Simulation summary

We ran r²SCAN ΔSCF on an O atom (neighbours Ga at 1.83 Å (which has 4 O), In at 2.12 Å (5 O), In at 2.14 Å (6 O); 3.62 Å from the defect) at an O vacancy (charge 0; the missing O was bonded to 2 In and 1 Ga; nearest metals Ga at 1.6 Å, In at 2.0 Å, In at 2.6 Å, In at 2.9 Å and In at 3.7 Å) in amorphous In-Ga oxide (In:Ga = 3:1) (remark: not checked against measurements; a learned potential made the glass) and found that its core-level O 1s binding-energy shift (relative to its element's mean in the defect-free film) is -0.04 eV. We ran PBEsol ΔSCF on r²SCAN geometries on an O atom (bonded to 1 B at 1.49 Å, 3 Hf at 2.17 to 2.27 Å and 1 Zr at 2.65 Å; bonded to the added B; 2.6 Å into the orthorhombic Hf0.5Zr0.5O2 from the electrode's outer plane that the polarization points towards) at interstitial B (1.6 Å into the orthorhombic Hf0.5Zr0.5O2 from the electrode's outer plane that the polarization points towards) in a stack of orthorhombic Hf0.5Zr0.5O2 between TiN(111) electrodes with 5.6 more O per nm² (remark: atoms' shifts narrowly missed their lab check; one small model of the interface; the oxide has a head-to-head domain wall; includes a wider rearrangement of the stack; atoms move off their sites; a final state screened by an electron from the metal, up to 1 eV under the poorly screened one; the shift's zero is unsure by a few tenths of an eV) and found that its core-level O 1s binding-energy shift (relative to the mean line 3 to 5.5 Å from the metal in the orthorhombic Hf0.5Zr0.5O2 without the defect) is 0.43 eV, its initial-state part of the O 1s shift (relative to the mean line 3 to 5.5 Å from the metal in the orthorhombic Hf0.5Zr0.5O2 without the defect) is 0.64 eV and its final-state (screening) part of the O 1s shift (relative to the mean line 3 to 5.5 Å from the metal in the orthorhombic Hf0.5Zr0.5O2 without the defect) is -0.21 eV.